[r2SCAN ΔSCF on r2SCAN+rVV10 geometries] adsorbate-free Si(100) with buckled Si-Si dimers in a p(2×2) arrangement, surface Si atom (bonded to 3 Si, and to O of the adsorbate; 0.2 Å below the adsorbate-free surface's top heavy atom) beside reacted Si(OEt)4 (split into C6H15O3Si (on Si) and C2H5O (on Si)), surface concentration Γ = 0.85 nm⁻² (remark: its lab check passed, but had no case like this; other products may be lower): core-level Si 2p3/2 binding energy (from the vacuum level of the adsorbate-free surface, calibrated to one measured line) = 104.97 eV, core-level Si 2p3/2 binding-energy shift (relative to the substrate's own line) = 0.72 eV, initial-state part of the Si 2p3/2 shift (relative to the substrate's own line) = 0.47 eV, final-state (screening) part of the Si 2p3/2 shift (relative to the substrate's own line) = 0.25 eV
[PBEsol ΔSCF on r2SCAN+rVV10 geometries] CH3-capped (101) facet of SiO2 in the α-cristobalite phase with 4.9 Si–CH3 bonds per nm², surface Si atom (bonded to 3 O, and to F of the adsorbate; 2.3 Å below the adsorbate-free surface's top heavy atom) beside reacted NF3 (split into CH3F2N (with CH3 from the slab, with no bond to the surface) and F (on Si)), surface concentration Γ = 0.61 nm⁻² (remark: its lab check passed, but had no case like this; other products may be lower): core-level Si 2p3/2 binding energy (from the vacuum level of the adsorbate-free surface, calibrated to one measured line) = 107.84 eV, core-level Si 2p3/2 binding-energy shift (relative to the substrate's own line) = 0.63 eV